When a Si atom (bonded to 3 Si at 2.34 to 2.40 Å; 3.5 Å from the defect's centre; 7.6 Å into the Si from the interface) at a Si vacancy (charge -2; 7.7 Å into the Si from the interface) in a stack of SiO2-on-Si(001) system compressed by 1.5% along both in-plane axes is calculated with hybrid DFT (HSE06) (remark: one small model of the interface), the intrinsic-atomic-orbital (IAO) charge of Si (ground state) is -0.15 e.
We ran hybrid DFT (HSE06) on a Si atom (bonded to 3 O at 1.63 to 1.67 Å and 1 Si at 2.48 Å; 1.3 Å from the defect's centre; 5.3 Å into the amorphous SiO2 from the other interface) at an O vacancy (charge 0; 5.1 Å into the amorphous SiO2 from the interface) in a stack of SiO2 with an underlying Si3N4 layer (remark: one small model of the interface) and found that its intrinsic-atomic-orbital (IAO) charge of Si (ground state) is 1.41 e.
We ran hybrid DFT (HSE06) on a Si atom (bonded to 3 O at 1.61 to 1.72 Å and 1 C at 1.79 Å; 3.0 Å from the defect's centre; 0.4 Å into the amorphous SiO2 from the interface) at Si on C's site (charge +2; 2.6 Å into the 4H-SiC from the interface) in a stack of SiO2 layer on the 4H-SiC(11-20) surface (remark: one small model of the interface; includes a wider rearrangement of the stack; atoms move off their sites) and found that its intrinsic-atomic-orbital (IAO) charge of Si (ground state) is 1.61 e.
When a Si atom (bonded to 1 F at 1.65 Å, 1 N at 1.76 Å and 2 Si at 2.35 to 2.42 Å; bonded to the added F; 1.1 Å into the Si from the interface) at an N vacancy with added 2 F (charge +1; 0.2 Å into the Si from the interface) in a stack of Si3N4/Si(001) stack is calculated with hybrid DFT (HSE06) (remark: one small model of the interface), the intrinsic-atomic-orbital (IAO) charge of Si (ground state) is 0.95 e.